DFT results

Compound  Symmetry  lab value  Theory  Remark  Result
Ca₂SnO₄  Pbam, No. 55  band gap 5.05 eV  r2SCAN  -  theoretical smallest direct gap 3.52 eV
CsSn₂F₅  Fmm2, No. 42  -  r2SCAN+rVV10  -  ρ 4.96 g/cc; signed distance to the hull of all other phases (positive above) 33 meV atom⁻¹; cohesion energy 4.13 eV per atom
Zr₄N₅  C2/m, No. 12  -  r2SCAN+rVV10  -  mean atomic volume 13.1 A^3/atom
ordered Na₀.₂Li₀.₈I  Cmc2₁, No. 36  -  r2SCAN+rVV10  without LO-TO splitting  highest optical phonon frequency at Γ 320 cm⁻¹
GaSeCl  Pca2₁, No. 29  -  derived from a calculation of effective masses (r2SCAN on HSE06+D3's structure, without spin-orbit coupling)  -  average intralayer effective mass of electrons at the r²SCAN level 0.41 m_e
Li₂HF  P3m1, No. 156  -  r2SCAN  -  ρ 1.43 g/cc; signed distance to the hull of all other phases (positive above) 38 meV atom⁻¹; cohesion energy 3.37 eV per atom
PtSbS  P213  -  r2SCAN  -  width of the photon-energy interval showing hyperbolic behaviour 0.00 eV; chroma √(a*² + b*²) 5; color coordinate L* 69; colour coordinate a* -5; b* color value (+ yellow, − blue) -2; minimum ħω_p over polarizations 2.65 eV
BaMnAsF  P4/nmm, No. 129  -  r2SCAN+rVV10  -  splitting between the top two valence bands at the VBM 0.00 eV; smallest splitting between the lowest and next conduction bands near the conduction band minimum 0.00 eV; minimum splitting between the top two valence bands near the VBM 0.00 eV; energy separation between the CBM and the opposite-spin conduction band edge 0.00 eV; energy separation between the VBM and the opposite-spin valence band edge 0.00 eV
KAuI₂  I4/mcm, No. 140  -  r2SCAN+rVV10  -  formation enthalpy -0.82 eV per atom
AcMgSnH  P3m1, No. 156  -  r2SCAN+rVV10  -  electron effective mass for density of states calculations 0.25 m_e; smallest principal value of the conduction-band effective mass tensor 0.20 m_e; m*_e along the heaviest axis 0.42 m_e; energy of the next band above the CBM at the same k-point, relative to the CBM 2.02 eV; valence-band DOS effective mass 0.93 m_e; hole effective mass in the lightest direction 0.68 m_e
KAs₄O₆I  P6/mmm, No. 191  -  r2SCAN+rVV10  -  frequency of the lowest Γ-point optical mode 45 cm⁻¹; highest Γ-point phonon frequency including LO–TO splitting 792 cm⁻¹; smallest eigenvalue of the total (electronic + ionic) static dielectric tensor 7.15
NaBaOI  P4/nmm, No. 129  -  r2SCAN+rVV10  without LO-TO splitting  highest optical phonon frequency at Γ 327 cm⁻¹